Calculated properties

We ran harmonic transition-state theory on rev-vdW-DF2 on dissociation of adsorbed SiClF2 into adsorbed SiClF and an adsorbed F atom on Ni-terminated δ-Ni2Si(100) (axes b < a < c) (remark: this method missed its lab check on barriers) and found that its log10(kf/s⁻¹) at 200 °C is 2.1, its log10(kf/s⁻¹) at 300 °C is 3.9, its log10(kf/s⁻¹) at 400 °C is 5.2 and its common logarithm of the rate constant of the back reaction in s⁻¹ per site, at 300 °C and unit coverages is 9.8.

When one Na atom on free-standing monolayer 1H-MoS2 with one S vacancy in the upper face is calculated with RPBE on r2SCAN+rVV10 geometries (remark: the same calculation in r2SCAN+rVV10 missed its lab check), the E_sheet + E_free atom − E_sheet+atom at the most stable site is 1.96 eV, the transition-state energy for penetration relative to the free atom is 5.73 eV, the ΔE at the most stable site, relative to an adatom on the defect-free sheet is -1.09 eV and the energy at the top of the pass-through path measured from the adatom state on the pristine monolayer is 6.60 eV.

When A15 Mo3Al (space group Pm-3n) is calculated with r2SCAN + Boltzmann transport (remark: this method missed its lab check), the electron mean free path λ at 295 K, from the ρλ product and the phonon-limited resistivity is 6.77 nm and the λe (current-weighted, T = 295 K) is 7.29 nm.

When N on O's site in amorphous In-Ga-Zn oxide (In:Ga:Zn = 1:1:4) (at an O site originally bonded to Ga at 1.82 Å, Zn at 1.89 Å, Zn at 1.92 Å) is calculated with hybrid DFT (HSE06) (remark: a learned potential made the glass; not checked against measurements, and a related check on crystals missed; the RPA puts such levels lower in energy; one site in one model), the (+1/-1) defect level below the bottom of the conduction band is 0.80 eV.

We ran r2SCAN+rVV10 on one Kr atom in hydrogenated amorphous silicon carbide (SiC:H) with 42% H (modelled as Si40C44H60) (at one cell's bottleneck, centred 1.42 Å from the nearest atom of the undisturbed glass, closest contact Kr to H 2.28 Å) (remark: the glass is a bond-switching model) and found that its jump distance is 4.5 angstrom, its Δr_max of the glass atoms (initial to final state of the jump) is 0.6 angstrom, its ΔE‡ for that one hop from the shallower to the deeper site (coarser settings) is 1.47 eV and its activation energy for that single hop out of the deeper well (coarser computational settings) is 2.47 eV.

When the reaction Al(CH3CH(CH2)CH3)* + H* → Al* + CH3CH(CH3)CH3* on Al/Ir-terminated IrAl(110) is calculated with RPBE//rev-vdW-DF2, the energy barrier measured from the isolated adsorbed reactants is 1.95 eV.

When an O atom (bonded to 2 Ga and 1 Zn; 3.81 Å from the defect) at an O vacancy (charge 0; the missing O was bonded to 1 In and 3 Zn; nearest metals Zn at 1.6 Å, Zn at 1.8 Å, In at 1.9 Å, Zn at 2.5 Å and Ga at 3.3 Å) in amorphous InGaZnO4 (a-InGaZnO4) is calculated with HSE06 on r2SCAN geometries (remark: such values missed their lab check; a learned potential made the glass), the nuclear quadrupole coupling constant C_Q of ¹⁷O is 5.12 MHz.

When Al(C2H5)2(acac) adsorbed on Al-terminated θ-CuAl2(001) (acac: acetylacetonate) is calculated with optB88-vdW//rev-vdW-DF2 (remark: the same calculation in rev-vdW-DF2 missed its lab check on binding energies), the harmonic Gibbs free energy of adsorption at 10 Pa and 200 °C is -0.63 eV, the harmonic Gibbs free energy of adsorption at 10 Pa and 300 °C is -0.29 eV and the harmonic Gibbs free energy of adsorption at 10 Pa and 400 °C is 0.04 eV.

We ran r2SCAN+rVV10 on the band of the umbrella of SiH3 bonded to O (one mode per cell) at the reacting site after the step O-H* + SiH3(NiPr2) → O-SiH3* + HNiPr2 on α-cristobalite SiO2(101) slab bearing 4.9 single silanols (≡Si-OH) per square nanometer of surface (slab model with a cell area of 1.6 nm²) (remark: such values missed their lab check in r2SCAN+rVV10; the product may have lower forms) and found that its harmonic vibrational wavenumber ν̃ is 996 cm^-1 and its harmonic vibrational frequency upon H-to-D isotopic substitution is 773 cm^-1.

We ran B2GP-PLYP-D3(BJ)//ωB97X-D3(BJ) on gaseous ReCl2 (name: rhenium dichloride) (remark: not checked against measurements) and found that its IE_v is 9.36 eV, its adiabatic ionization energy is 8.80 eV, its vertical EA is 2.29 eV, its adiabatic electron affinity (AEA) is 2.30 eV and its anion vertical detachment energy is 2.34 eV.

When Al-doped, O-deficient tetragonal ZrO2 (P42/nmc) with Al on 6.25% of cation sites and compensating vacancies on 1.56% of O sites (in-plane cell vectors of the polar phase's (001) plane scaled by -3% biaxial strain, own orientation of lowest energy, one special quasi-random Zr30Al2O63 cell) is calculated with r2SCAN+rVV10 (remark: not checked against measurements), the pseudocubic short-axis length is 4.892 angstrom, the intermediate-length cell edge in the pseudocubic setting is 5.099 angstrom and the longest pseudocubic lattice parameter is 5.247 angstrom.

When gaseous Ge(NEtMe)2 is calculated with ωB97M-V//PBE0-D3(BJ), the spin multiplicity of the ground state is 1.

We ran binary-encounter-Bethe (BEB) theory on Hartree-Fock orbitals with an ωB97M-V threshold on gaseous GeCl4 (name: germanium tetrachloride) and found that its maximum total electron-impact ionization cross section is 14.5 Å².

When hydrolytic Si–N scission mediated by aqueous NH3 in a Si(OH)3-N(SiH3)2 cluster representing silicon nitride (explicit solvation by 3 further H2O, 1 mol dm⁻³ etchant, by an associative mechanism) is calculated with PBE0-D3(BJ)/SMD//B3LYP-D4 (remark: this method missed its lab check; ωB97M-V's Si-N barriers are far below those from measured etch rates), the largest free energy barrier at 25 °C measured from the reactants or any preceding minimum is 70.4 kJ mol⁻¹ and the log10 of the per-bond transition state theory rate in s⁻¹ at 25 °C in 1 M etchant is 0.5.

We ran transition-state theory on r2SCAN+rVV10 (no better than guessing on published processes) on the initial uptake of MoCl5 after the inhibitor 1-hexyne (100 Pa; a layer with a one-molecule gap in each cell wherever it stays) on W(110) (bare) against a-Si3N4 terminated by NH2 at 4.3 per nm² and NH at 4.3 per nm² (precursor partial pressure 10 Pa) (remark: this method missed its lab check on sticking probabilities; first steps on ideal surfaces, not a film's selectivity; one patch of a glass that a learned potential made; the limits are for a further step that takes 1 s or no time; the slab has a lower form; this approach missed its lab check on selectivity; uptake on Si3N4 may be too high; uptake on W(110) is rough) and found that its lower bound on the base-10 logarithm of the uptake rate on W(110) relative to Si3N4 at 250 °C is -9.2, its lower bound on the base-10 logarithm of the uptake rate on W(110) relative to Si3N4 at 400 °C is -11.1, its lower bound on the base-10 logarithm of the uptake rate on W(110) relative to Si3N4 at 550 °C is -11.8, its upper limit of the log10 uptake-rate ratio W(110)/Si3N4 at 250 °C is 0.0, its upper limit of the log10 uptake-rate ratio W(110)/Si3N4 at 400 °C is -0.2 and its upper limit of the log10 uptake-rate ratio W(110)/Si3N4 at 550 °C is -0.5.

When gaseous Fe(O2CH)2 (name: bis(formato)iron) is calculated with ωB97M-V//ωB97X-D3(BJ) (remark: not checked against measurements; the double hybrid and the other functionals disagree), the vertical EA is 0.58 eV.

We ran RPBE on NiSi (space group Pnma) (MnP prototype, b < a < c setting, pure shear stress on (010) along [001], other strains free to relax) (remark: not well converged with the k-mesh, so an early peak may not be real) and found that its true stress in shear at 13% strain is 8.37 GPa, its true stress in shear at 14% strain is 8.05 GPa and its true stress in shear at 17.5% strain is 6.38 GPa.

We ran scalar-relativistic MP2 on a single gas-phase pair of neutral Sc and Br atoms (pair energy minus the sum of the isolated-atom energies, lowest state found) (remark: not checked against measurements) and found that its interatomic potential energy U(r) at r = 0.25 Å is 7974.0 eV, its interatomic potential energy U(r) at r = 0.3 Å is 5202.8 eV, its interatomic potential energy U(r) at r = 0.35 Å is 3601.2 eV, its interatomic potential energy U(r) at r = 0.4 Å is 2561.4 eV, its interatomic potential energy U(r) at r = 0.45 Å is 1795.6 eV and its interatomic potential energy U(r) at r = 0.5 Å is 1293.1 eV.

We ran harmonic transition-state theory on rev-vdW-DF2 on NH2 dissociation to NH + H on Mo(110) with 7.1 preadsorbed NH per nm² (periodic surface cell of 1.12 square nanometres) (remark: this method missed its lab check on clean surfaces' barriers; the layer rearranges into a higher form than its reference, and a lower one may exist; the layer has a lower arrangement that the search missed; the barrier may be too high, as the path starts above the reactants' lowest state; the layer rearranges into a lower form than its reference; the search may have missed a lower arrangement of the layer) and found that its common logarithm of the rate constant of the back reaction in s⁻¹ per site, at 300 °C and unit coverages is 3.2.

We ran rev-vdW-DF2//r2SCAN+rVV10 on the reaction H* + H* → H2(g) (recombinative desorption) with one atom from each of two neighbouring top atoms that aren't dimerised (GeH-H and GeH-H) on H-covered Si(001)-2×1, with its top two layers of Ge (2.36 nm² simulation cell) (remark: not checked against measurements) and found that its reaction energy including product desorption is -0.13 eV, its ΔE(ads. products), pre-desorption reaction energy is -0.17 eV and its desorption energy of the gas-phase product is 0.04 eV.

When the etch step *GaCl + *N + HF(g) + H2O(g) → *GaCl-F + *N-H + H2O(g) (HF splitting its H-F bond over GaCl and N, with H2O as the proton's relay) on GaN(0001), with three Cl for every four top Ga atoms (initial N site coordination: 4 Ga at 1.93/1.94/1.95/1.98 Å, A_cell = 1.05 nm²) is calculated with RPBE//r2SCAN+rVV10 (remark: not checked against measurements; other bonds change too; the polar slab has an unscreened field), the pre-reaction coadsorption energy of both molecules, negative when bound is 0.19 eV.

We ran transition-state theory on ωB97M-V//PBE0-D3(BJ) on the gas-phase reaction SnH3(NMe2) → SnH4 + MeN=CH2 (remark: not checked against measurements) and found that its base-10 logarithm of the high-pressure limiting rate constant (in s⁻¹) at 200 °C is -16.2, its base-10 logarithm of the high-pressure limiting rate constant (in s⁻¹) at 300 °C is -11.0 and its base-10 logarithm of the high-pressure limiting rate constant (in s⁻¹) at 400 °C is -7.4.

We ran hybrid DFT (HSE06) on an As dangling bond (backed by one Al, one Ga and one In) near the interface of Al2O3 on As-terminated In0.5Ga0.5As(001) (1.0 Å into the In0.5Ga0.5As from interface 2, the lower As-terminated (001) face of In0.5Ga0.5As against Al2O3, total charge 0, reaction: As• + H2 → As-H + H) (remark: one path at one site in one model; the dangling bond's spin starts on another atom; the released atom ends up bonded, not free; not checked against measurements) and found that its forward energy barrier is 0.89 eV, its Ea,rev is 0.12 eV and its ΔE_rxn is 0.77 eV.

When the reaction Ru(PhEt)* → Ru* + PhEt* on Ru(10-15) (PhEt: ethylbenzene) is calculated with RPBE//rev-vdW-DF2 (remark: this method puts whole depositions too far uphill), the ΔE_rxn (species adsorbed separately) is 0.17 eV.